DFT results

According to PBEsol, MgZnS2 (space group P3m1) (uniaxial strain ε = +2% along [1-100]) has a theoretical band gap of 2.29 eV. At the PBEsol level, gamma′-TiNi3 shows a density of states within about 0.4 eV of the Fermi energy of 0.793 states/eV per atom.